Computed values

formula, symmetry, system, functional, principal ¹⁷O hyperfine value (smallest in size) [MHz], principal ¹⁷O hyperfine value (middle in size) [MHz], principal ¹⁷O hyperfine value (largest in size) [MHz], core-polarization part of the isotropic ¹⁷O hyperfine coupling [MHz]
beta-gallium oxide, C2/m, "Fe_Ga–In_Ga pair, charge 0, spin 5/2, on the Ga site with 6 O at a mean 2.00 Å and the Ga site with 6 O at a mean 2.00 Å, about C1 symmetry, nucleus: O with 2 Ga at 1.84 Å and 1 Fe at 1.97 Å, 1.97 Å from the atom with the most spin", HSE, -12.7, -15.1, -19.7, 2.53
α-alumina, -, "Ag_i center, charge +2, spin 1/2, about Ci symmetry, nucleus: O with 4 Al at 1.89 to 2.13 Å and 1 Ag at 2.18 Å, 2.18 Å from the atom with the most spin, mean of 2 alike", HSE, 6.30, 6.54, 7.57, -1.01
low quartz (silica), -, "Ga_Si–S_O pair, charge 0, spin 1/2, about C1 symmetry, nucleus: O with 2 Si at 1.61 to 1.62 Å, 3.07 Å from the atom with the most spin", HSE, -2.07, -2.09, -6.79, 1.03
monoclinic HfO2, P21/c, "Mg on Hf's site next to W on Hf's site, charge -2, spin 1, about C1 symmetry, nucleus: O with 1 W at 1.96 Å, 1 Hf at 1.99 Å and 1 Mg at 2.17 Å, 1.96 Å from the atom with the most spin", HSE, 1.81, 5.33, -5.45, 1.79